Computed values

Formula; Space group; Theory; Length of lattice vector a [angstrom]; b-axis length [angstrom]; Unit cell dimension c [angstrom]; Density ρ [g/cm3]; Average nearest-neighbor distance [angstrom]; β angle of the conventional unit cell [deg]
monoclinic V2Ga2O7; C2/m, monoclinic; r2SCAN meta-GGA; 6.039; 8.481; 5.043; 4.622; 1.813; 100.6